Compound  System  Theory  Remark  Result
the reaction (CH3)2NNH2* → CH3N(CH2)NH2* + H* on Mo(110) precovered with 10.7 NH per nm²  1.12 nm² cell  harmonic transition-state theory on RPBE//rev-vdW-DF2  may be too fast, as any rise to the separated fragments isn't counted  base-10 logarithm of the forward reaction rate constant in s⁻¹ at 200 °C -7.2; base-10 logarithm of the forward reaction rate constant in s⁻¹ at 300 °C -4.1; base-10 logarithm of the forward reaction rate constant in s⁻¹ at 400 °C -1.9; log10 of the unblocked reaction probability per gas-surface encounter at 300 °C (no blocking by the layer) -20.5
reaction cod* → cyclo[CH2CH2CHCHCH2CHCHCH]* + H* on Al/Cu-terminated θ-CuAl2(101)  cod: 1,5-cyclooctadiene  harmonic transition-state theory on RPBE//rev-vdW-DF2  the reactant is unbound in this method, so this means little  base-10 logarithm of the forward reaction rate constant in s⁻¹ at 200 °C 1.7; base-10 logarithm of the forward reaction rate constant in s⁻¹ at 300 °C 3.5; base-10 logarithm of the forward reaction rate constant in s⁻¹ at 400 °C 4.8